compound, symmetry, system, theory, hole effective mass (harmonic mean over directions) [m_0]
Ba4 Br5 Sb1, C2/m, -, r2SCAN+SOC, 1.493
As2Se3, P-3m1, "sheet, 2 layers", PBEsol+D3(BJ), 0.556